DFT results

With r²SCAN+rVV10, we obtain for the reaction Rh(acac)3 → Rh(acac)2* + acac* (Rh(acac)3 = tris(acetylacetonato)rhodium) on TiN(100) (clean surface) (1.78 nm² supercell) (remark: this method missed its lab check on barriers; a higher saddle may lie on the way) a transition-state energy (relative to the separated reactants) of -3.74 eV. Calculations on the reaction O-H* + Hf(NMe2)4 → O-Hf(NMe2)3* + HNMe2 (Hf(NMe2)4 = tetrakis(dimethylamido)hafnium) at a full inhibitor layer of p-toluidine (bound by toluidine + OH* → C7H8N* + H2O; 4.2 per nm²), less one molecule per cell, on amorphous HfO2 with 6.7 OH/nm² (1.19 nm² supercell) with ωB97M-V//r²SCAN+rVV10 (remark: not checked against measurements; from a constrained structure, not a true saddle; one patch of a glass that a learned potential made) yield a transition-state energy (relative to the separated reactants) of 1.60 eV, an activation barrier (from the adsorbed state) of 2.73 eV and a shift of the transition-state energy by the inhibitor (inhibited less uninhibited surface, each at its best site) of 3.73 eV. With optB88-vdW//r²SCAN+rVV10, we obtain for the reaction HfCp(OMe)3 → Hf(C5H5)(OMe)2* + OMe* (HfCp(OMe)3 = (cyclopentadienyl)trimethoxohafnium) at a full inhibitor layer of acetylacetone (enol) (bound by Hacac → C5H7O2* + ½ H2; 2.7 per nm²), less one molecule per cell, on clean Cu(111) (1.48 nm² supercell) (remark: not checked against measurements; a lower path may exist; the inhibitors move aside, over an unknown barrier) a transition-state energy (relative to the separated reactants) of -0.10 eV, an activation barrier (from the adsorbed state) of 0.71 eV and a shift of the transition-state energy by the inhibitor (inhibited less uninhibited surface, each at its best site) of 0.26 eV. With r²SCAN+rVV10, we obtain for the reaction OH* + Si(OH)(OtBu)3 → C12H27O4Si* + H2O (Si(OH)(OtBu)3 = tris(tert-butoxy)(hydroxy)silane) at a full inhibitor layer of (dimethylamino)trimethylsilane (bound by SiMe3(NMe2) + H* → SiC3H9* + C2H7N; 2.8 per nm²) on amorphous SiO2 with 4.1 OH per nm² (1.45 nm² cell) (remark: not checked against measurements; one patch of a glass that a learned potential made; the slab has a lower form) a transition-state energy (relative to the separated reactants) of 2.05 eV, an activation barrier (from the adsorbed state) of 2.79 eV, a shift of the transition-state energy by the inhibitor (inhibited less uninhibited surface, each at its best site) of 2.10 eV and a reaction energy (from the separated reactants to the separated products) of 1.90 eV. With optB88-vdW//r²SCAN+rVV10, we obtain for the reaction Al(iBu)3 → Al(iBu)2* + iBu* (Al(iBu)3 = triisobutylaluminium) at a full inhibitor layer of (dimethylamino)trimethylsilane (bound by SiMe3(NMe2) → SiC5H14N* + ½ H2; 2.0 per nm²), less one molecule per cell, on clean Mo(110) (1.54 nm² supercell) (remark: not checked against measurements) a transition-state energy (relative to the separated reactants) of -1.98 eV, an activation barrier (from the adsorbed state) of 0.14 eV, a shift of the transition-state energy by the inhibitor (inhibited less uninhibited surface, each at its best site) of 0.56 eV and a reaction energy (from the separated reactants to the adsorbed products) of -2.38 eV. Calculations on the reaction [C6H6N]* + MoCp2H2 → H* + [C6H6N]MoH(C5H5)2* (MoCp2H2 = bis(cyclopentadienyl)dihydridomolybdenum) at a full inhibitor layer of aniline (bound by aniline → C6H6N* + ½ H2; 2.7 per nm²) on clean W(110) (1.48 nm² supercell) with r²SCAN+rVV10 (remark: not checked against measurements; from a constrained structure, not a true saddle; the true top may be higher) yield a transition-state energy (relative to the separated reactants) of 0.85 eV and an activation barrier (from the adsorbed state) of 1.76 eV. Calculations on the reaction MoF6 → MoF6* (in which the surface's Si-Ge bond parts) on Si0.5Ge0.5(100):OH,H with OH on Si and H on Ge in each dimer, alternating sides along the row (1.22 nm² supercell) with rev-vdW-DF2//r²SCAN+rVV10 (remark: r2SCAN+rVV10 missed its lab check on barriers; a spin crossing wasn't calculated; its electronic state is in doubt; one random arrangement of the alloy; the path was followed in a higher electronic state) yield a transition-state energy (relative to the separated reactants) of -0.17 eV. Calculations on the reaction Ru(tmm)(CO)3 → Ru(tmm)(CO)3* (between the inhibitors; Ru(tmm)(CO)3 = tricarbonyl(trimethylenemethane)ruthenium) at a full inhibitor layer of butyl(dimethylamino)dimethylsilane (bound by SiMe2(nBu)(NMe2) → SiC8H20N* + ½ H2; 1.9 per nm²) on clean Ru(0001) (1.57 nm² supercell) with rev-vdW-DF2//r²SCAN+rVV10 (remark: not checked against measurements; the inhibitors move aside, over an unknown barrier; the top may be a constrained point on the way into the layer) yield a transition-state energy (relative to the separated reactants) of 0.08 eV and an activation barrier (from the adsorbed state) of 0.28 eV. Calculations on the reaction [C4H9O3P]H* + Ru(EtCp)2 → [C4H9O3P]Ru(EtCp)* + EtCpH (Ru(EtCp)2 = bis(ethylcyclopentadienyl)ruthenium) at a full inhibitor layer of butylphosphonic acid (bound by BuPO3H2 → PC4H10O3* + ½ H2; 5.4 per nm²) on clean Co(0001) (1.47 nm² supercell) with rev-vdW-DF2//r²SCAN+rVV10 (remark: not checked against measurements; from a constrained structure, not a true saddle) yield a transition-state energy (relative to the separated reactants) of 7.67 eV and an activation barrier (from the adsorbed state) of 8.11 eV. With HSE06-D3(BJ)//r²SCAN+rVV10, we obtain for the reaction Ru(EtCp)2 → C14H17Ru* + H* (by C-H scission, and then H2O leaves to the gas; Ru(EtCp)2 = bis(ethylcyclopentadienyl)ruthenium) at a full inhibitor layer of butanethiol (bound by BuSH + OH* → C4H9S* + H2O; 4.1 per nm²), less one molecule per cell, on amorphous MoO3 with 4.1 OH per nm² (a model of molybdenum's native oxide) (1.46 nm² cell) (remark: not checked against measurements; one patch of a glass that a learned potential made) a transition-state energy (relative to the separated reactants) of 1.19 eV, an activation barrier (from the adsorbed state) of 2.03 eV and a shift of the transition-state energy by the inhibitor (inhibited less uninhibited surface, each at its best site) of 1.20 eV.